With r²SCAN, we obtain for an In atom (bonded to 4 O; 3.54 Å from the defect) at an O vacancy (charge 0; the missing O was bonded to 1 In, 1 Ga and 2 Zn; nearest metals Ga at 1.6 Å, Zn at 1.8 Å, In at 2.2 Å, Zn at 2.6 Å and Ga at 3.5 Å) in amorphous InGaZnO4 with a low mass density of 5.53 g cm⁻³ (remark: not checked against measurements; a learned potential made the glass; with the core hole its sign may differ) an initial-state In 1s core-level binding energy shift relative to the In average in the defect-free film of 0.13 eV and an In 1s BE shift (initial state only, same atom, defective minus pristine) of -0.01 eV.